Computed values

compound  case  functional  remark  result
amorphous In-Zn oxide (In:Zn = 2:1)  In atom (bonded to 6 O at 2.10 to 2.30 Å), defect-free, quenched sample 2  LAK on r2SCAN geometries  such values missed their lab check, which had only other elements; a learned potential made the glass  ¹¹⁵In nuclear quadrupole coupling constant (C_Q) -170 MHz
InGaZnO4 (amorphous, low density, 5.53 g/cm³)  In atom (with a share of the trapped electrons; neighbours O at 2.18, 2.18, 2.22, 2.28 and 2.46 Å; nearest metal Zn at 2.89 Å; 3.85 Å from the defect) at interstitial H (charge -1; as a hydroxyl; nearest metals Ga at 2.3 Å, Zn at 2.4 Å, Zn at 2.7 Å, Ga at 2.8 Å and In at 2.9 Å)  r²SCAN  such values missed their lab check, which had only other elements; a learned potential made the glass; metals trap two of the electrons, and in HSE06 such forms are almost never as stable as charge +1  ¹¹⁵In nuclear quadrupole coupling constant (C_Q) 202 MHz; asymmetry parameter of the nuclear quadrupole interaction 0.15
amorphous In-Ga-Zn-O (In:Ga:Zn = 2:1:1)  In atom (bonded to 6 O at 2.10 to 2.34 Å), pristine structure from quench run 2  r²SCAN  such values missed their lab check, which had only other elements; a learned potential made the glass  ¹¹⁵In nuclear quadrupole coupling constant (C_Q) -103 MHz; asymmetry parameter of the nuclear quadrupole interaction 0.44
am-In2O3  In atom (neighbours O at 2.05, 2.11, 2.16 and 2.28 Å; H at 1.88 Å; nearest metal In at 3.10 Å; 1.88 Å from the defect) at an O vacancy holding one H (charge +1; as H on metal; the missing O was bonded to 4 In; nearest metals In at 2.2 Å, In at 2.2 Å, In at 2.4 Å, In at 2.6 Å and In at 3.6 Å)  HSE06 on r2SCAN geometries  such values missed their lab check, which had only other elements; a learned potential made the glass; includes a lasting rearrangement of the glass  ¹¹⁵In nuclear quadrupole coupling constant (C_Q) -209 MHz; asymmetry parameter of the nuclear quadrupole interaction 0.46
a-In-Ga-O (cation ratio In:Ga = 1:5)  In atom (bonded to 5 O and 1 H; to 6 O without the defect; 1.98 Å from the defect) at an O vacancy holding one H (charge +1; as H on metal; the missing O was bonded to 1 In and 3 Ga; nearest metals Ga at 2.0 Å, In at 2.3 Å, Ga at 2.4 Å, Ga at 2.9 Å and In at 3.6 Å)  LAK on r2SCAN geometries  such values missed their lab check, which had only other elements; a learned potential made the glass  ¹¹⁵In nuclear quadrupole coupling constant (C_Q) 138 MHz
amorphous In-Ga oxide (In:Ga = 1:1)  In atom (bonded to 5 O and 1 H; to 6 O without the defect; 2.02 Å from the defect) at an O vacancy holding two H (charge 0; as two H on metals; the missing O was bonded to 1 In and 2 Ga; nearest metals Ga at 1.9 Å, Ga at 2.0 Å, In at 2.2 Å, In at 3.5 Å and Ga at 3.7 Å)  r²SCAN  such values missed their lab check, which had only other elements; a learned potential made the glass  ¹¹⁵In nuclear quadrupole coupling constant (C_Q) 210 MHz; asymmetry parameter of the nuclear quadrupole interaction 0.53
amorphous In-Ga-Zn oxide (In:Ga:Zn = 1:3:6)  In atom (bonded to 5 O at 2.05 to 2.31 Å), defect-free, quenched sample 4  r²SCAN  such values missed their lab check, which had only other elements; a learned potential made the glass  ¹¹⁵In nuclear quadrupole coupling constant (C_Q) 319 MHz; asymmetry parameter of the nuclear quadrupole interaction 0.81
a-In-Zn-O (cation ratio In:Zn = 1:1)  In atom (bonded to 6 O; 3.90 Å from the defect) at an O vacancy holding one H (charge -1; as H on metal; the missing O was bonded to 4 In; nearest metals In at 1.9 Å, In at 2.1 Å, In at 2.3 Å, In at 2.6 Å and Zn at 3.1 Å)  r²SCAN  such values missed their lab check, which had only other elements; a learned potential made the glass; it may ionize in a larger cell; metals trap two of the electrons, and in HSE06 such forms are almost never as stable as charge +1; the sign means little, as η is near 1  ¹¹⁵In nuclear quadrupole coupling constant (C_Q) 145 MHz; asymmetry parameter of the nuclear quadrupole interaction 0.93
amorphous In-Ga-Zn-O (In:Ga:Zn = 5:1:3)  In atom (bonded to 5 O; to 6 O without the defect; 3.38 Å from the defect) at interstitial H (charge -1; as a hydroxyl; nearest metals Zn at 2.4 Å, Zn at 2.5 Å, In at 2.5 Å, In at 2.9 Å and In at 3.3 Å)  LAK on r2SCAN geometries  such values missed their lab check, which had only other elements; a learned potential made the glass; it may ionize in a larger cell; metals trap two of the electrons, and in HSE06 such forms are almost never as stable as charge +1; includes a lasting rearrangement of the glass  ¹¹⁵In nuclear quadrupole coupling constant (C_Q) -289 MHz
amorphous In-Ga-Zn-O (In:Ga:Zn = 10:1:1)  In atom (bonded to 5 O; 2.83 Å from the defect) at an O vacancy (charge +2; the missing O was bonded to 4 In; nearest metals In at 2.3 Å, In at 2.4 Å, In at 2.4 Å, In at 2.8 Å and In at 3.4 Å)  LAK on r2SCAN geometries  such values missed their lab check, which had only other elements; a learned potential made the glass  ¹¹⁵In nuclear quadrupole coupling constant (C_Q) -416 MHz
amorphous In-Ga-Zn-O (In:Ga:Zn = 1:3:2)  In atom (bonded to 4 O and 1 H; to 5 O without the defect; 1.98 Å from the defect) at an O vacancy holding one H (charge +1; as H on metal; the missing O was bonded to 2 In, 1 Ga and 1 Zn; nearest metals Ga at 1.7 Å, In at 2.1 Å, In at 2.6 Å, Zn at 2.6 Å and Ga at 3.7 Å)  r²SCAN  such values missed their lab check, which had only other elements; a learned potential made the glass  ¹¹⁵In nuclear quadrupole coupling constant (C_Q) -329 MHz; asymmetry parameter of the nuclear quadrupole interaction 0.06
amorphous In-Ga-Zn-O (In:Ga:Zn = 2:1:2)  In atom (bonded to 5 O at 2.11 to 2.38 Å), pristine structure from quench run 4  HSE06 on r2SCAN geometries  such values missed their lab check, which had only other elements; a learned potential made the glass  ¹¹⁵In nuclear quadrupole coupling constant (C_Q) -223 MHz